Calculated properties

Mg3VS4 (space group Pm-3m) | r2SCAN+rVV10 | E_f -1.57 eV per atom